Calculated properties

* ZnSO4 in F-43m, No. 216: DFT (r2SCAN) net magnetization 0.00 μ_B/atom
* Nb6Mo5Ir in Immm, No. 71: DFT (r2SCAN) net magnetization 0.00 μ_B/atom
* LiGa2V3O8 in R-3m, No. 166: hybrid DFT (HSE06) net magnetization 0.00 μ_B/atom
* EuAl in Pmmn, No. 59: DFT (r2SCAN) net magnetization 3.65 μ_B/atom
* Ta2MoIr in Fm-3m: DFT (r2SCAN) net magnetization 0.00 μ_B/atom
* Mg2In in P-62m: DFT (r2SCAN) net magnetization 0.00 μ_B/atom
* CaSb2F8 in P1, No. 1: r2SCAN+rVV10 net magnetization 0.00 μ_B/atom
* Sc3FeGe3 in C2/m: DFT (r2SCAN) net magnetization 0.00 μ_B/atom
* LiInSi2O6 in C2/c, No. 15: r2SCAN+rVV10 net magnetization 0.00 μ_B/atom
* CrTaO4 in I41md: hybrid DFT (HSE06) (remark: the magnetic order is undecided) net magnetization 0.00 μ_B/atom
* Li2Nd3In4 in Amm2, No. 38: DFT (r2SCAN) (remark: 4f moments left out) net magnetization 0.00 μ_B/atom
* NaGeTaO5 in C2/c, No. 15: DFT (r2SCAN) net magnetization 0.00 μ_B/atom